Calculated properties

NbIr3 (Pm-3m) (on the lattice of ZrIr3) was studied in MACE-MPA-0 (machine-learned potential), where its longitudinal speed of sound in a polycrystal equals 5.404 km/s, its transverse speed of sound in a polycrystal equals 3.163 km/s and its elastic Debye temperature equals 415.4 K. Within PBE, rock-salt CrN (Fm-3m) (remark: not the ground state; doubtful) is found to have a longitudinal speed of sound in a polycrystal of 7.876 km/s, a transverse speed of sound in a polycrystal of 4.399 km/s and an elastic Debye temperature of 699.5 K. MgAg2Sc (Fm-3m, No. 225) was studied in PET-OMat-S (machine-learned potential), where its longitudinal speed of sound in a polycrystal equals 4.116 km/s, its transverse speed of sound in a polycrystal equals 1.947 km/s and its elastic Debye temperature equals 243.1 K. As measured, unstrained HfC (NaCl type, Fm-3m) has a Debye temperature of 549 K (calorimetric). Within MACE-MPA-0 (machine-learned potential), hafnium carbide (Fm-3m, No. 225) (in the TiC lattice) is found to have a longitudinal speed of sound in a polycrystal of 7.731 km/s, a transverse speed of sound in a polycrystal of 4.321 km/s and an elastic Debye temperature of 661.0 K.